Simulation summary

| Formula | Space group | Case | Functional | Remark | Result |
|---|---|---|---|---|---|
| reaction Si$_3$H$_8$* + Br* → SiH$_3$SiH$_2$SiH$_2$* + HBr* on Mo/Si-terminated tetragonal MoSi$_2$(110) | - | - | rev-vdW-DF2 | - | Si–H distance in the transition state, breaking bond 2.37 Å; H-Br bond length in the transition state (forming bond) 1.49 Å; transition-state imaginary-mode wavenumber with immobile slab atoms, sign dropped 155 cm⁻¹; net adsorbate charge at the transition state from Bader analysis -0.72 e; ΔZPE‡ (forward) -0.08 eV |
| Ti substituting for Al at the Σ3 (112)[1-10] symmetric tilt grain boundary in L12 Al3Sc | - | 1.22 solute atoms per nm² | LAK + Landauer transport | the same calculation in r2SCAN missed its lab check on pure metals' clean boundaries; may not be converged | segregation-induced change in GB specific resistance -0.020 fΩ m²; RA product 1.75 fΩ m²; mean reflection coefficient for electrons 49.6 %; Landauer conductance per unit cross-sectional area 0.2829 ×10¹⁵ S/m² |
| OH-decorated Ge dangling bond with three Ge back-bonds near the HfO$_2$/Ge(001) interface | - | 0.4 Å into the Ge from interface 1, the upper (001) face of Ge against HfO2 | HSE | one site in one model; the site was built around H, so may be tight; a lower structure may be missing; the passivant also bonds to other atoms; includes a wider rearrangement of the stack; not checked against measurements | binding energy with respect to a gas-phase OH radical, positive when bound, with charge q = 0 before and after 3.31 eV; ΔE$_b$ (positive if bound) relative to a free OH radical for E$_F$ = E$_{VBM}$(Ge) 3.31 eV; E$_{bind}$ (gas-phase OH radical reference, >0 = bound), E$_F$ at midgap of Ge 3.05 eV; binding energy (positive if bound) relative to a free OH radical, Fermi level at the CBM of Ge 2.72 eV |
| amorphous Ga-Zn-O with Ga:Zn = 1:1 | - | O atom (bonded to 2 Ga and 1 Zn; 3.23 Å from the defect) (the lower in coupling of 2 such) at an O vacancy with one H 2.4 Å away (charge -1; as H on metal; the missing O was bonded to 1 Ga and 2 Zn; the metals nearest to the vacant site are Ga at 1.4 Å, Zn at 1.6 Å, Zn at 1.7 Å, Ga at 3.3 Å and Ga at 3.4 Å) | HSE06 on r²SCAN geometries | such values missed their lab check; a learned potential made the glass; metals trap two of the electrons | ¹⁷O quadrupolar coupling constant C_Q 5.03 MHz |
| a shorted capacitor of wurtzite Al0.67Sc0.33N (0001) between Mo(110) electrodes | - | 8 cation planes thick, ordered alloy with zigzag chains of the rarer cation, bcc Mo strained to fit the film, abrupt single-domain model, with 1/3 H added for each outermost cation at its top interface, polarized away from the top interface | r²SCAN+rVV10 | not checked against measurements | normal component of the zero-field polarization for the geometry of the film's central layers, measured from the centrosymmetric layered hexagonal structure 108.3 μC cm⁻²; electric displacement at the centre of the film 109.2 μC cm⁻²; out-of-plane strain at the film center relative to bulk with the same in-plane lattice parameters 0.3 %; average out-of-plane polar displacement of cations relative to anions in the bulk 0.50 Å |
| C | Fd-3m | N on C's site, net spin 0 μB at charge +1 and 1 μB at charge 0 | r²SCAN | such values missed their lab check | relaxation energy in charge state +1, from the equilibrium geometry of charge state 0 1.22 eV; Huang-Rhys parameter for charge state +1, from the relaxed geometry of charge state 0 13; 1D effective phonon energy ħΩ, charge +1, +1/0 CCD 96 meV; relaxation energy in charge state 0, from the equilibrium geometry of charge state +1 1.11 eV; Huang-Rhys parameter for charge state 0, from the relaxed geometry of charge state +1 13; 1D effective phonon energy ħΩ, charge 0, +1/0 CCD 87 meV |
| orthorhombic iridium monosilicide | Pnma | palladium diffusion by exchange with a vacancy, on Si's site, paired with a vacancy of Si, axes b < a < c, rich limits set by the pure elements or spontaneous vacancies, ignoring other compounds | optB86b-vdW on r²SCAN geometries | the same calculation in r2SCAN missed its lab check; an upper bound; diffusion in real samples may be far faster | Q with thermal equilibrium vacancies (Ir-rich limit) 2.51 eV; Q with thermal equilibrium vacancies (Si-rich limit) 3.81 eV |
| As vacancy near the pseudomorphic In$_{0.5}$Al$_{0.5}$As/In$_{0.5}$Ga$_{0.5}$As(001) interface | - | 8.1 Å into the In0.5Al0.5As from interface 2, at a site bonded to 2 Al + 2 In, Fermi level at the VBM of In0.5Ga0.5As, against grey As | r²SCAN | one site in one model; includes a wider rearrangement of the stack; not checked against measurements | formation energy of the -2 charge state 4.89 eV |
| surface reaction COOH* → CO* + OH* on the Si termination of HfSi(210) indexed with b < c < a | - | - | r²SCAN+rVV10//rev-vdW-DF2 | not checked against measurements | surface reaction energy ΔE, each adsorbate in its own cell -1.01 eV |
| beta-Ga2O3 | C2/m | Be on Ga's site next to a vacancy of Ga, charge -1, spin 1/2, on the Ga site with 4 O at a mean 1.84 Å and the Ga site with 6 O at a mean 2.00 Å, about C1 symmetry, nucleus: Be with 3 O at 1.54 to 1.61 Å, part of the defect, 4.51 Å from the atom with the most spin | HSE | this charge is never the stable one; the ground state is unsure | principal ⁹Be hyperfine coupling smallest in magnitude 0.21 MHz; principal hyperfine value of Be-9, middle in magnitude 0.21 MHz; largest in absolute value of the three ⁹Be principal hyperfine couplings -0.36 MHz |
| Ni in place of one Mo atom in the top plane of the Mo(100) surface | - | - | RPBE on rescaled rev-vdW-DF2 geometries | the same calculation in rev-vdW-DF2 missed its lab check on pure metals | Ni-for-Mo replacement energy (reference states: ferromagnetic solid for Ni, elemental solid for Mo) -0.78 eV |
| a 4-atom Au cluster on α-cristobalite SiO2(101) with 2.4 OSiMe3 and 2.4 OH per nm² | - | lowest form found, unreacted with the surface | HSE06+D3(BJ)//r²SCAN+rVV10 | the same calculation in r2SCAN+rVV10 missed its lab check; may include a change of the surface itself; an atom lies within the surface; the flat form isn't level | cluster binding energy per atom vs. separated adatoms on the surface (positive = bound) 1.44 eV; energy released per atom on forming the adsorbed cluster from free gas-phase atoms (positive if exothermic) 1.96 eV; E_2 + E_2 − E$_N$ (adsorbed clusters, N the total number of atoms) 0.51 eV |
| amorphous oxide with a metal composition of In:Ga:Zn = 3:2:1 | - | O atom (bonded to 1 In, 2 Ga and 1 Zn; 2.46 Å from the defect) at an O vacancy holding one H (charge -1; as H on metal; the missing O was bonded to 2 In, 1 Ga and 1 Zn; nearest metals Zn at 1.8 Å, Ga at 2.0 Å, In at 2.2 Å, In at 2.6 Å and In at 3.3 Å) | LAK on r²SCAN geometries | such values missed their lab check; a learned potential made the glass; it may ionize in a larger cell; metals trap two of the electrons, and in HSE06 such forms are almost never as stable as charge +1; includes a lasting rearrangement of the glass | ¹⁷O quadrupolar coupling constant C_Q 3.04 MHz |
| silicon | - | lithium–gold complex (Li$_{\mathrm{i}}$–Au$_{\mathrm{Si}}$), charge -2, C3v symmetry, atom: the defect's Li, with 1 Au and 9 Si as neighbours | RPBE at r²SCAN's lattice | - | highest single-atom vibrational wavenumber in a 64-site cell with one k-point and all other atoms frozen 463 cm⁻¹ |
| I adatom on Cp-covered Ru(0001) (1.9 Cp nm⁻²) | - | 1.59 nm² cell | rev-vdW-DF2 | this method missed its lab check on clean surfaces | energy of adsorption (negative = exothermic) -3.54 eV |
| monoclinic ordered Ga$_{0.125}$Al$_{0.875}$N | Cm | substitutional boron impurity at the aluminum site, an ordered alloy, on the 4b site with 4 N neighbours at a mean 1.89 Å | DD-RSH-CAM | - | trap level E$_t$ − E$_v$ (+/0) 1.32 eV; trap depth E$_c$ − E$_t$ (+/0) 4.67 eV |
| beta-silicon nitride | - | hydrogen–carbon complex (H$_{\mathrm{i}}$–C$_{\mathrm{N}}$), on the N site with 3 Si neighbours at a mean 1.73 Å, net spin 0 μB at charge +2 and 1 μB at charge +1, in a metastable form at charge +1 | r²SCAN | one charge is never the lowest (negative U); the pair isn't bound at some charges; one charge would lose its carrier to a band; this method missed its lab check | trap level E$_t$ − E$_v$ (2+/+) -0.39 eV; trap depth E$_c$ − E$_t$ (2+/+) 5.38 eV |
| reaction Co(iPr-dad)2(g) + 2 SiCl4(g) + 2 H2(g) → CoSi2(s) + 6 C2H4(g) + 4 HCN(g) + 8 HCl(g) | - | iPr-dad: 1,4-diisopropyl-1,4-diazabutadiene | ωB97M(2) with measured sublimation enthalpies and rev-vdW-DF2's formation energy of the solid | the same calculation in ωB97M-V missed its lab check | 298 K reaction enthalpy 13.70 eV |
| the transition state of the gas-phase insertion Ti(CH3)Cl3 + SiF2 → Ti(SiF2CH3)Cl3 | - | singlet path | ωB97X-D3(BJ) | - | unsigned imaginary frequency ν$_i$ 94 cm⁻¹; net Hirshfeld charge on the first reactant moiety 0.00 e |
| AlSb | F-43m | P on Sb's site, neutral | PBEsol (partly with r²SCAN force constants) + T-matrix | not checked against measurements | lowest resonance frequency of phonon scattering from scattering phase shifts, sharp and broad resonances alike 2.9 THz |
| HfSiO4 | I41/amd | Sn on Hf's site, net spin 1 μB at charge +1 and 0 μB at charge 0 | HSE | - | ΔQ (+1/0) 3.43 amu^½ Å; ΔR$_{max}$ between charge states +1 and 0 0.41 Å |
| adsorbate-free hexagonal La$_2$O$_3$(0001) | - | surface O atom (bonded to 4 La; 0.8 Å below the adsorbate-free surface's top heavy atom) beside intact adsorbed acetic acid, coverage 0.83 per nm² | r²SCAN ΔSCF on r²SCAN+rVV10 geometries | its lab check passed, but had no case like this; the substrate's O line converged slowly; at best metastable, as a reacted form is lower; a little less sure, as it converged slowly | O 1s binding energy shift relative to the substrate peak -0.09 eV; O 1s final-state shift vs. the substrate line 0.16 eV |
| amorphous In-Zn-O with In:Zn = 5:1 | - | O atom (neighbours Zn at 1.91 Å (which has 4 O), Zn at 1.94 Å (5 O), In at 2.07 Å (5 O), In at 2.34 Å (6 O)), defect-free, quenched sample 5, 1 eV broadening, energy scale calibrated to ZnO's measured peak | r²SCAN with a full core hole | not checked against measurements; a learned potential made the glass | cross section at the 1st of 2 maxima in the O K-edge NEXAFS spectrum 0.95 Mb; O K-edge XAS intensity at the top of peak 2 of 2 (as a cross section) 0.43 Mb |
| As atom on the Si dangling-bond site, back-bonded to two Si and one O, near the HfO$_2$/Si(001) interface | - | 0.5 Å into the Si from interface 1, the upper (001) face of Si against HfO2 | TASK | one site in one model; a metastable level in HSE06; the same calculation in HSE06 missed its lab check | energy of the 0/-1 charge transition level above the valence-band maximum of silicon 0.51 eV; energy of the -1/-2 charge transition level above the valence-band maximum of silicon 0.70 eV |
| gallium nitride | - | substitutional magnesium impurity at the gallium site, charge -1 | HSE06 (partly with r²SCAN force constants) + T-matrix | not checked against measurements; the defect's scattering is probably a little low; a charged defect's resonance can depend on the cell's size | lowest resonance frequency of phonon scattering from scattering phase shifts, sharp and broad resonances alike 7.6 THz |
| H_i near the amorphous-SiO$_2$/β-Ga$_2$O$_3$(010) heterointerface | - | 0.0 Å into the β-Ga2O3 from interface 2, bonded to 1 O at charge +1, bonded to 1 Ga at charge -1 | HISS | one site in one model; the same calculation in HSE06 missed its lab check | ε(+1/-1) above the β-Ga$_2$O$_3$ valence band maximum 5.04 eV |
| hydroxylated m-HfO$_2$(001) (7.6 μ-OH per nm²) | - | band of the antisymmetric Mo-O stretch of O bonded to two Hf and Mo (mixed with the symmetric Hf-O stretch of O bonded to two Hf and Mo; the lower in wavenumber of 2 such; one mode per cell) at the reacting site after the step O-H* + O-MoO2Cl* → (O)2MoO2* + HCl (earlier: MoO2Cl2 binds at O-H and loses Cl as HCl), 1.1 nm² cell | rev-vdW-DF2 | such values missed their lab check in r2SCAN+rVV10; the product may have lower forms; less sure, as it couples to atoms that were held | ω$_{harm}$ 541 cm⁻¹ |
| amorphous In-Zn-O with In:Zn = 1:2 | - | Zn atom (bonded to 4 O at 1.94 to 2.03 Å), defect-free, quenched sample 6 | r²SCAN | such values missed their lab check; a learned potential made the glass | ⁶⁷Zn quadrupolar coupling constant C_Q 15.9 MHz; electric field gradient asymmetry parameter 0.84 |
| IGZO | - | recoil event initiated on the oxygen sublattice, layered, Ga/Zn-ordered structure, axes b < a < c, bonded to 2 Ga and 2 Zn, 182-atom cell at 0 K, kicked along [1 -0.3 -0.75], 42° from pointing at a bonded neighbour, on a line that passes 0.3 Å from the O atom 2.6 Å ahead, one trajectory after a recoil of 24.8 eV | r²SCAN molecular dynamics | may be off, as a trajectory didn't conserve energy well | t(E$_{pot}$,max) 138.8 fs; PKA displacement magnitude Δr at maximum E$_{pot}$ 0.28 Å; minimum Ga–Ga distance reached in the cell 2.77 Å; minimum Ga–In distance reached in the cell 3.11 Å; minimum Ga–O distance reached in the cell 1.48 Å; minimum Ga–Zn distance reached in the cell 2.70 Å |
| alpha-Al2O3 | R-3c | Rh on Al's site, charge -3, spin 1/2, about C1 symmetry | r²SCAN on HSE06 geometries | this charge is never the stable one | summed spin population Σρ(Al) -0.01 electrons; summed spin population Σρ(O) 0.17 electrons; summed spin population Σρ(Rh) 0.84 electrons |
| Al(N(CH3)2)2(acac) adsorbed on Al-terminated NiAl(100) | - | acac: acetylacetonate | optB88-vdW//rev-vdW-DF2 | the same calculation in rev-vdW-DF2 missed its lab check on binding energies | harmonic ΔG$_{ads}$ at 200 °C, 10 Pa -2.55 eV; harmonic ΔG$_{ads}$ at 300 °C, 10 Pa -2.19 eV; harmonic ΔG$_{ads}$ at 400 °C, 10 Pa -1.83 eV |
| amorphous oxide with a metal composition of In:Ga:Zn = 2:3:1 | - | O atom (bonded to 2 In and 1 Zn; 2.89 Å from the defect) at interstitial H (charge -1; as a hydroxyl; nearest metals Ga at 2.3 Å, In at 2.7 Å, In at 2.8 Å, In at 3.1 Å and Ga at 3.2 Å) | HSE06 on r²SCAN geometries | such values missed their lab check; a learned potential made the glass; it may ionize in a larger cell; metals trap two of the electrons, and in HSE06 such forms are almost never as stable as charge +1 | ¹⁷O quadrupolar coupling constant C_Q 3.67 MHz |